Crystal; Symmetry; Theory; Reflectance (450 nm) [%]; Reflectance (550 nm) [%]; Reflectance (633 nm) [%]; Reflectance (650 nm) [%]
CaIrGaSn; Cmc21; r2SCAN; 42; 44; 56; 58
RhCu5Au2; I4/mmm; r2SCAN; 59; 66; 69; 70
Zr4ZnIn; C2/m; r2SCAN; 55; 49; 52; 52
Ca2AgZn3; Cm; r2SCAN; 64; 70; 69; 68
BaNi2Al9; P6/mmm; r2SCAN; 63; 64; 65; 65
Sr3Ir2Zn3; Cmcm; r2SCAN; 53; 53; 52; 52
Sr3Mg2Ga9; Immm; r2SCAN; 64; 61; 58; 57
Ba3Ge2Te6; I4/mmm; r2SCAN+rVV10; 23; 25; 22; 24
La2RuZn16; R3m; r2SCAN; 59; 64; 65; 65
Sc3Pd4Sn4; Immm; r2SCAN; 48; 52; 52; 51
Li3NdSb2; P-3m1; r2SCAN; 41; 39; 42; 42
Ti2In5; P4/mbm; r2SCAN; 51; 53; 56; 56
Mg3PtN; Pm-3m; r2SCAN; 58; 53; 35; 30
LiNpCu2P2; P-3m1; r2SCAN; 42; 43; 43; 43
MnS2; Pnnm; r2SCAN; 47; 46; 41; 39
Y2MgRh4Ge3; P-4m2; r2SCAN; 53; 50; 49; 51